We ran ωB97M-V//r2SCAN+rVV10 on gaseous InF2(NMe2) (remark: only r2SCAN+rVV10 has a lab check's verdict) and found that its dimer formation energy from two monomers per dimer, negative if bound is -2.68 eV.

We ran ωB97M-V//r2SCAN+rVV10 on gaseous AlF2(OCH3) (remark: only r2SCAN+rVV10 has a lab check's verdict) and found that its dimer formation energy from two monomers per dimer, negative if bound is -3.15 eV.

When gaseous Ga(OCH3)3 is calculated with HSE06-D3(BJ)//r2SCAN+rVV10 (remark: only r2SCAN+rVV10 has a lab check's verdict), the dimer formation energy from two monomers per dimer, negative if bound is -2.07 eV.